DFT results

formula; case; theory; remark; result
P migration along the Σ5 (210)[001] symmetric tilt grain boundary in fcc Cu; -; RPBE; the same calculation in r2SCAN missed its lab check; "Arrhenius activation energy for diffusion along [001], including any point-defect formation term 0.79 eV; Arrhenius activation energy for diffusion along [1-20], including any point-defect formation term 1.21 eV; change in diffusion activation energy from bulk to boundary (direction of lowest activation energy) -0.50 eV; ΔQ + E_seg for the direction of lowest activation energy, with ΔQ = Qgb − Q_bulk -1.30 eV"
migration of aluminum in the plane of the coincidence interface between Cu(111) and the N-terminated (111) face of TiN; lattices matched 4:3 by surface cells, in-plane rotation 30°, TiN lattice strained to fit by -2.4% and -2.4%; RPBE; "the same calculation in r2SCAN missed its lab check; an idealized interface"; "Arrhenius activation energy for diffusion along [-101], including any point-defect formation term 0.76 eV; Arrhenius activation energy for diffusion along [1-21], including any point-defect formation term 0.76 eV; change in diffusion activation energy from bulk to boundary (direction of lowest activation energy) -0.87 eV; ΔQ + E_seg for the direction of lowest activation energy, with ΔQ = Qgb − Q_bulk -1.37 eV"
O diffusion along the Σ13 (510)[001] symmetric tilt grain boundary in bcc Mo; -; r2SCAN; this method missed its lab check; "Arrhenius activation energy for diffusion along [001], including any point-defect formation term 0.63 eV; Arrhenius activation energy for diffusion along [1-50], including any point-defect formation term 2.43 eV"
Zn diffusion along the Σ5 (210)[001] symmetric tilt grain boundary in fcc Al; -; RPBE; the same calculation in r2SCAN missed its lab check; "Arrhenius activation energy for diffusion along [001], including any point-defect formation term 0.46 eV; Arrhenius activation energy for diffusion along [1-20], including any point-defect formation term 0.71 eV; change in diffusion activation energy from bulk to boundary (direction of lowest activation energy) -0.71 eV; ΔQ + E_seg for the direction of lowest activation energy, with ΔQ = Qgb − Q_bulk -0.86 eV"
bulk diffusion of Ga in fcc Au; -; PBEsol; the same calculation in r2SCAN missed its lab check; activation enthalpy of diffusion, including any defect formation enthalpy 0.99 eV
W self-diffusion along the Σ5 (310)[001] symmetric tilt grain boundary in bcc W; -; PBEsol; the same calculation in r2SCAN missed its lab check; "Arrhenius activation energy for diffusion along [001], including any point-defect formation term 3.13 eV; Arrhenius activation energy for diffusion along [1-30], including any point-defect formation term 3.83 eV; change in diffusion activation energy from bulk to boundary (direction of lowest activation energy) -2.02 eV"
self-diffusion along the Σ9 (221) symmetric [1-10] tilt boundary of an fcc Ag bicrystal; -; RPBE; the same calculation in r2SCAN missed its lab check; "Arrhenius activation energy for diffusion along [1-10], including any point-defect formation term 0.58 eV; Arrhenius activation energy for diffusion along [11-4], including any point-defect formation term 0.58 eV"
Ru self-diffusion in bulk hcp Ru; -; r2SCAN; this method missed its lab check; activation enthalpy of diffusion, including any defect formation enthalpy 5.27 eV
H GB diffusion in fcc Rh (along the Σ3(111)[1-10] STGB); -; RPBE; the same calculation in r2SCAN missed its lab check; "Arrhenius activation energy for diffusion along [1-10], including any point-defect formation term 0.35 eV; Arrhenius activation energy for diffusion along [11-2], including any point-defect formation term 0.35 eV; change in diffusion activation energy from bulk to boundary (direction of lowest activation energy) -0.02 eV; ΔQ + E_seg for the direction of lowest activation energy, with ΔQ = Qgb − Q_bulk -0.01 eV"
Ir self-diffusion along the coincidence interface of Ir(111) with TiN(001); lattices matched 16:11 by surface cells, in-plane rotation 4.3°, TiN lattice strained to fit by 3.6% and 0.3%; RPBE; "the same calculation in r2SCAN missed its lab check; an idealized interface"; "Arrhenius activation energy for diffusion along [-101], including any point-defect formation term 2.55 eV; Arrhenius activation energy for diffusion along [1-21], including any point-defect formation term 2.55 eV; change in diffusion activation energy from bulk to boundary (direction of lowest activation energy) -1.52 eV"
bulk diffusion of Re in fcc Ir; -; PBEsol; "the same calculation in r2SCAN missed its lab check; not relaxed in its magnetic state"; activation enthalpy of diffusion, including any defect formation enthalpy 5.46 eV
O diffusion along the coincidence interface of Rh(111) with Ta-terminated WC-type TaN(0001); lattices matched 16:13 by surface cells, in-plane rotation 13.9°, TaN lattice strained to fit by 1.5% and 1.5%; PBEsol; "the same calculation in r2SCAN missed its lab check; an idealized interface"; "Arrhenius activation energy for diffusion along [-101], including any point-defect formation term 2.32 eV; Arrhenius activation energy for diffusion along [1-21], including any point-defect formation term 2.32 eV; change in diffusion activation energy from bulk to boundary (direction of lowest activation energy) 0.83 eV; ΔQ + E_seg for the direction of lowest activation energy, with ΔQ = Qgb − Q_bulk -2.81 eV"
Mn diffusion along the coincidence interface of Cu(111) with β-Si3N4(0001); lattices matched 9:1 by surface cells, in-plane rotation 0°, Si3N4 lattice strained to fit by -0.3% and -0.3%; RPBE; "the same calculation in r2SCAN missed its lab check; an idealized interface"; "Arrhenius activation energy for diffusion along [-101], including any point-defect formation term 1.57 eV; Arrhenius activation energy for diffusion along [1-21], including any point-defect formation term 1.57 eV; change in diffusion activation energy from bulk to boundary (direction of lowest activation energy) -0.08 eV; ΔQ + E_seg for the direction of lowest activation energy, with ΔQ = Qgb − Q_bulk -0.45 eV"
Mo self-diffusion along the coincidence interface of Mo(110) with Ru(0001); heterointerface cell of 15:16 surface cells at 24.7°, Ru lattice strained to fit by 3% and 0.9%; r2SCAN; "this method missed its lab check; an idealized interface"; "Arrhenius activation energy for diffusion along [-111], including any point-defect formation term 3.31 eV; Arrhenius activation energy for diffusion along [1-12], including any point-defect formation term 3.31 eV"